{"formula": "A-La2O3", "case": "Al_La-Ge_La pair, charge -3, at a 4-fold site of O, C1 symmetry", "xc": "PBEsol at r2SCAN's lattice", "mean distance from Al to 4 O neighbours (for the defect's Al) [Å]": 1.801}
{"formula": "a free-standing (001) film of 6 cation layers cut from monoclinic (P21/c) ZrO2", "case": "2×1 cell, bare, doped with 1 Al for Zr and 1 interstitial H per 54 Å² cell, dopants in the second cation layer", "xc": "r2SCAN+rVV10", "remark": "not checked against measurements", "solution energy (taking up corundum and H2O and giving off monoclinic ZrO2) [eV per Al]": -0.065, "change on doping in the vacuum-level step (face near the dopants minus far face) [eV]": -0.11}
{"formula": "reaction Ti(CH3)Cp2* → TiCp2* + CH3* on Si/Ti-terminated Ti5Si3(0001)", "xc": "harmonic transition-state theory on optB88-vdW//rev-vdW-DF2", "remark": "the same calculation in rev-vdW-DF2 missed its lab check on barriers; the program warned about an electronic state", "log10 of the backward rate constant in s⁻¹ (300 °C, per site at unit coverages)": 0.8}
{"formula": "gaseous Cu(acac)(py)", "case": "name: (acetylacetonato)(pyridine)copper", "xc": "ωB97M-V//ωB97X-D3(BJ)", "remark": "not checked against measurements", "adiabatic electron affinity [eV]": 0.38, "anion vertical detachment energy [eV]": 0.55}
{"formula": "amorphous indium gallium zinc oxide with an atomic ratio of In:Ga:Zn = 3:1:2", "case": "H atom (neighbours In at 1.83 Å (which has 4 O), Zn at 1.99 Å (4 O); nearest O at 2.49 and 2.53 Å) at an O vacancy with one H 2.8 Å away (charge -1; as H on metal; the missing O was bonded to 1 In, 1 Ga and 2 Zn; the metals nearest to the vacant site are Ga at 1.5 Å, In at 1.8 Å, Zn at 2.7 Å, Zn at 2.9 Å and Zn at 3.0 Å)", "xc": "r²SCAN", "remark": "such values missed their lab check, which had only other elements; a learned potential made the glass; it may ionize in a larger cell; metals trap two of the electrons, and in HSE06 such forms are almost never as stable as charge +1", "quadrupole coupling C_Q of ²H [MHz]": 0.040, "field-gradient asymmetry η": 0.51}
{"formula": "a-InGaO (In:Ga = 3:1)", "case": "Ga atom (with a share of the trapped electrons; neighbours O at 1.88, 1.88 and 2.00 Å; nearest metal In at 2.67 Å; 1.7 Å from the defect) at an O vacancy holding one H (charge -1; as H on metal; the missing O was bonded to 3 In and 1 Ga; nearest metals Ga at 1.7 Å, In at 1.9 Å, In at 2.4 Å, In at 2.5 Å and In at 3.6 Å)", "xc": "LAK on r2SCAN geometries", "remark": "such values missed their lab check; a learned potential made the glass; it may ionize in a larger cell; metals trap two of the electrons, and in HSE06 such forms are almost never as stable as charge +1; the sign means little, as η is near 1", "quadrupole coupling C_Q of ⁷¹Ga [MHz]": -24.9, "field-gradient asymmetry η": 0.89}
{"formula": "rock-salt MgO with 1 B in place of Mg and 1 N in place of O in a 16 f.u. cell", "case": "lowest arrangement found, stress-free, space group Cm", "xc": "r2SCAN+rVV10", "remark": "not checked against measurements", "share of O in the valence band edge": 0.51, "share of N in the valence band edge": 0.44, "share of Mg in the valence band edge": 0.05, "share of O in the conduction band edge": 0.46, "share of Mg in the conduction band edge": 0.41, "share of B in the conduction band edge": 0.08}
{"formula": "C_N substitutional defect near the Si3N4/GaN interface, polar-face model", "case": "3.9 Å into the GaN from interface 1, the Ga face, (0001), of GaN against Si3N4", "xc": "TASK", "remark": "one site in one model; the same calculation in HSE06 missed its lab check", "transition level above valence band of GaN (0/-1) [eV]": 0.53}
{"formula": "low quartz (SiO2)", "case": "Mg_Si-Cu_i pair, charge +2, spin 3/2, about C1 symmetry, nucleus: O with 1 Si at 1.62 Å, 1 Mg at 1.91 Å and 1 Cu at 1.92 Å, 3.24 Å from the atom with the most spin", "xc": "HSE06", "remark": "the sign means little, as η is near 1", "quadrupole coupling eQVzz/h of ¹⁷O [MHz]": -4.07, "field-gradient asymmetry η": 0.98}
{"formula": "amorphous indium gallium zinc oxide with an atomic ratio of In:Ga:Zn = 1:3:6", "case": "Zn atom (bonded to 4 O; 3.33 Å from the defect) at an O vacancy with one H 3.6 Å away (charge -1; as H on metal; the missing O was bonded to 4 Zn; the metals nearest to the vacant site are Zn at 1.6 Å, In at 1.6 Å, Zn at 1.9 Å, Zn at 3.3 Å and Zn at 3.5 Å)", "xc": "r²SCAN", "remark": "such values missed their lab check; a learned potential made the glass; metals trap two of the electrons, and in HSE06 such forms are almost never as stable as charge +1; the sign means little, as η is near 1", "quadrupole coupling C_Q of ⁶⁷Zn [MHz]": 27.9, "field-gradient asymmetry η": 0.98}
{"formula": "clean (100) facet of the cubic polymorph of TaN (distorted structure)", "case": "C atom (bonded to 2 H and 2 C; 3.0 Å above the adsorbate-free surface's top heavy atom) of intact adsorbed BuSH, coverage 0.65 per nm²", "xc": "r2SCAN on r2SCAN+rVV10 geometries", "remark": "the thin slab distorts; the surface is metastable, as it has a lower form", "Bader charge of C (ground state) [e]": 0.01}
{"formula": "a-InZnO (In:Zn = 1:1)", "case": "In atom (bonded to 5 O; 3.90 Å from the defect) at an O vacancy holding one H (charge +1; as H on metal; the missing O was bonded to 1 In and 3 Zn; nearest metals In at 1.8 Å, Zn at 2.1 Å, Zn at 2.3 Å, Zn at 3.1 Å and Zn at 3.3 Å)", "xc": "r²SCAN", "remark": "not checked against measurements; a learned potential made the glass; includes a lasting rearrangement of the glass; without the cell's charged background, about 0.2 eV higher per unit of positive charge; with the core hole its sign may differ", "initial-state In 1s binding-energy shift (relative to its element's mean in the defect-free film) [eV]": -0.14, "initial-state In 1s binding-energy shift (relative to the same atom without the defect) [eV]": -0.13}
{"formula": "gaseous ZnC11H23NO in the saturated vapor over solid Zn2(C9H18NO)2(Et)2 (C9H18NO has SMILES CC1(C)CCCC(C)(C)N1[O-])", "case": "molecular crystal, space group P-1, 1 formula unit per primitive cell, an ordered model of a disordered crystal", "xc": "PBE0-D4//rev-vdW-DF2", "remark": "the same calculation in rev-vdW-DF2 missed its lab check on differences between like compounds; melting and decomposition are ignored; this method overstates metal-organics' vapor pressures, on average over tenfold", "mole fraction (at the temperature where the vapor pressure is 1 Torr)": 0.0017}
{"formula": "amorphous In-Ga-Zn oxide (In:Ga:Zn = 2:1:3)", "case": "O atom (neighbours Zn at 1.85 Å (which has 3 O), Zn at 1.93 Å (4 O), In at 2.07 Å (5 O); 3.37 Å from the defect) at an O vacancy (charge +2; the missing O was bonded to 1 Ga and 3 Zn; nearest metals Zn at 2.3 Å, Zn at 2.4 Å, Zn at 2.6 Å, Ga at 3.0 Å and Zn at 3.4 Å), 1 eV broadening, energy scale calibrated to ZnO's measured peak", "xc": "r2SCAN with half a core hole", "remark": "such values missed their lab check; a learned potential made the glass", "onset of the O K-edge absorption (where the cross-section reaches 0.25 Mb) [eV]": 531.53, "centroid of the O K-edge absorption (over 528 to 548 eV) [eV]": 538.42, "peak energy of the O K-edge absorption (1st of 4 peaks) [eV]": 534.7, "peak energy of the O K-edge absorption (2nd of 4 peaks) [eV]": 537.4, "peak energy of the O K-edge absorption (3rd of 4 peaks) [eV]": 540.9, "peak energy of the O K-edge absorption (4th of 4 peaks) [eV]": 546.5}
{"formula": "zinc-blende GaAs", "sg": "F-43m", "case": "Ag_Ga, net spin 2 μB at charge 0 and 1 μB at charge -1", "xc": "HISS", "remark": "such values missed their lab check", "relaxation energy (charge 0, from the geometry of charge -1) [eV]": 0.12, "Huang Rhys factor (charge 0, from the geometry of charge -1)": 8.1, "effective phonon energy (charge 0, along the 0/-1 configuration coordinate) [meV]": 14, "relaxation energy (charge -1, from the geometry of charge 0) [eV]": 0.13, "Huang Rhys factor (charge -1, from the geometry of charge 0)": 8.5, "effective phonon energy (charge -1, along the 0/-1 configuration coordinate) [meV]": 15}
{"formula": "NiSi2", "sg": "Fm-3m", "case": "dissolved W, rich limits set by the pure elements or spontaneous vacancies, ignoring other compounds", "xc": "r²SCAN", "remark": "not checked against measurements", "equilibrium activation energy of diffusion as an interstitial, from its most stable site (Ni-rich) [eV]": 5.53, "equilibrium activation energy of diffusion as an interstitial, from its most stable site (Si-rich) [eV]": 5.62}
{"formula": "gas-phase dissociation LaCl3(py)⁺ → LaCl3 + pyridine⁺", "case": "py: pyridine", "xc": "ωB97M-V//ωB97X-D3(BJ)", "remark": "not checked against measurements", "dissociation energy at 0 K [eV]": 1.10}
{"formula": "wurtzite GaN", "sg": "P6_3mc", "case": "F_N-Ge_Ga pair, charge +1, Cs symmetry, atom: the defect's F, with 3 Ga as neighbours", "xc": "r²SCAN", "on-site force constant (stiffest axis, with all other atoms held) [eV/Å²]": 7.80, "on-site force constant (middle axis, with all other atoms held) [eV/Å²]": 7.31, "on-site force constant (softest axis, with all other atoms held) [eV/Å²]": 5.76}
{"formula": "ZrB2", "sg": "P6/mmm", "case": "In on Zr's site", "xc": "r²SCAN", "remark": "not checked against measurements; may not be converged with the cell's size", "solution energy (against bulk In and bulk Zr) [eV]": 5.68}
{"formula": "InGaZnO4 with an amorphous structure", "case": "In atom (bonded to 6 O; to 5 O without the defect; 3.49 Å from the defect) at an O vacancy with one H 2.7 Å away (charge -1; as H on metal; the missing O was bonded to 1 In and 2 Zn; the metals nearest to the vacant site are Zn at 1.2 Å, Zn at 1.8 Å, In at 2.3 Å, Ga at 2.9 Å and Ga at 2.9 Å)", "xc": "HSE06 on r2SCAN geometries", "remark": "such values missed their lab check, which had only other elements; a learned potential made the glass; metals trap two of the electrons, and in HSE06 such forms are almost never as stable as charge +1", "quadrupole coupling C_Q of ¹¹⁵In [MHz]": -340}
{"formula": "WOF4* on Si-terminated tetragonal WSi2(112) with H* preadsorbed at 7.2 nm⁻²", "case": "1.24 nm² cell", "xc": "RPBE//rev-vdW-DF2", "remark": "the same calculation in rev-vdW-DF2 missed its lab check on clean surfaces; it binds differently on the clean surface", "change in adsorption energy from the clean surface (positive if weaker) [eV]": 0.08}
{"formula": "unsupported 8-cation-layer Hf0.5Zr0.5O2 (110) slab cleaved from the monoclinic P21/c phase", "case": "Hf and Zr in alternate planes, with 1 HF taken up on each face per 38 Å² cell", "xc": "PBEsol on r2SCAN+rVV10 geometries", "remark": "not checked against measurements", "surface energy (mean of both faces, relative to the crystal and free HF at 0 K) [J/m2]": 0.49, "energy relative to the bulk monoclinic (P21/c) phase and free HF at 0 K [meV per cation]": 145.7, "energy of the crystal that it was cut from relative to the bulk monoclinic (P21/c) phase [meV per cation]": 0.1, "energy change from the bare film (per HF taken up, negative if favorable) [eV]": -2.293}
{"formula": "β-Si3N4(0001) surface with 6.0 OH and 6.0 NH groups per nm²", "case": "surface O atom (bonded to Si, and to Si of the adsorbate; accepting an H bond from N; level with the adsorbate-free surface's top heavy atom) beside intact adsorbed Si2Cl6, coverage 0.67 per nm²", "xc": "HSE06 ΔSCF on r2SCAN+rVV10 geometries", "remark": "its lab check passed, but had no case like this; the surface is metastable, as it has a lower form; partly dissociated, with a bond stretched by over 18%; a bond of the surface opens", "core-level O 1s binding energy (from the vacuum level of the adsorbate-free surface, calibrated to one measured line) [eV]": 537.64}
{"formula": "pristine Ir(111)", "case": "C atom (bonded to 3 H and N; one of 4 alike) of intact adsorbed W(NtBu)2(NMe2)2, coverage 0.63 per nm²", "xc": "r2SCAN on r2SCAN+rVV10 geometries", "Bader charge of C (ground state) [e]": 0.33, "Bader charge of C (with the core hole, counting its charge) [e]": -0.80, "adsorbate's gain of Bader electrons with the core hole (which overstates the charge transfer)": 0.55, "range of the initial-state C 1s shifts over the like atoms (highest less lowest) [eV]": 0.24}
{"formula": "gaseous BaS", "case": "name: barium monosulfide", "xc": "binary-encounter-Bethe (BEB) theory on G0W0 levels//ωB97X-D3(BJ)", "remark": "not checked against measurements; too low, as an outer core shell is left out", "electron energy at the peak of the ionization cross section [eV]": 34}
{"formula": "ordered In0.5Al0.5P", "sg": "P-4m2", "case": "Ta_In", "xc": "DD-RSH-CAM", "distance from the Ta atom to its nearest neighbour, P (charge -1) [Å]": 2.45, "displacement of the Ta atom from the lattice site (charge -1) [Å]": 0.02}
{"formula": "dissociation of Cr(CO)5(N2)⁺ into Cr(CO)5 and N2⁺ in the gas phase", "xc": "ωB97M-V//ωB97X-D3(BJ)", "remark": "not checked against measurements; far from the other functionals", "dissociation energy at 0 K [eV]": 9.32}
{"formula": "S on N's site with added H near the interface of SiO2 on the polar faces of GaN", "case": "3.9 Å into the GaN from interface 1, the Ga face, (0001), of GaN against SiO2", "xc": "HISS", "remark": "one site in one model; not checked against measurements", "binding energy (positive if bound) relative to a free H atom (charge +1 before and after) [eV]": -0.54, "binding energy (positive if bound) relative to a free H atom (Fermi level at the VBM of GaN) [eV]": 3.24, "binding energy (positive if bound) relative to a free H atom (Fermi level at mid-gap of GaN) [eV]": 1.22, "binding energy (positive if bound) relative to a free H atom (Fermi level at the CBM of GaN) [eV]": 0.82}
{"formula": "bare bixbyite In2O3(111)", "case": "etch step *InCl2 + HCl(g) → *InCl2-Cl + H (on 1 O) (HCl splitting its H-Cl bond; once the site has reacted with 2 HCl), 1.78 nm² cell", "xc": "r2SCAN+rVV10", "remark": "the reference surface relaxed to a lower form; charges from the smooth valence density", "total Bader charge of the atoms that came from the gas (at the transition state) [e]": -0.03}
{"formula": "hydrolysis of the Si–N bond in the silicon nitride cluster model SiF3-N(SiH3)2 by water in aqueous solution", "case": "6 further explicit waters, in pure water, associative path", "xc": "r2SCAN-D4/SMD//B3LYP-D4", "remark": "this method missed its lab check; the change with temperature is unreliable; the vibrations don't confirm a saddle; ωB97M-V's Si-N barriers are far below those from measured etch rates", "log10 of the Eyring rate per bond in s⁻¹ (80 °C, in pure water)": 6.3, "log10 of the Eyring rate per bond in s⁻¹ (160 °C, in pure water)": 5.9}
{"formula": "reaction SiH3CH3* → CH3* + SiH3* on Si-terminated CoSi2(111) precovered with 5.4 CH3 per nm²", "case": "1.12 nm² cell", "xc": "rev-vdW-DF2", "remark": "this method missed its lab check on clean surfaces' barriers; the surface itself rearranges; the layer rearranges into a lower form than its reference", "reverse activation barrier from the separately adsorbed products [eV]": 2.63}
{"formula": "hydroxylated monoclinic ZrO2(-111), with 4.5 bridging OH per nm²", "case": "surface O atom (bonded to 3 Zr, and to Zr of the adsorbate; 1.0 Å below the adsorbate-free surface's top heavy atom) beside the adsorbed product of the step O-Zr(C5H5)(NMe2)2* → O-ZrH(C5H5)(NMe2)* + MeN=CH2 (earlier: ZrCp(NMe2)3 binds at O-H and loses NMe2 as HNMe2), coverage 0.75 per nm²", "xc": "PBEsol ΔSCF on r2SCAN+rVV10 geometries", "remark": "its lab check passed, but had no case like this; the product may have lower forms", "core-level O 1s binding energy (from the vacuum level of the adsorbate-free surface, calibrated to one measured line) [eV]": 534.82, "core-level O 1s binding-energy shift (relative to the substrate's own line) [eV]": -0.01}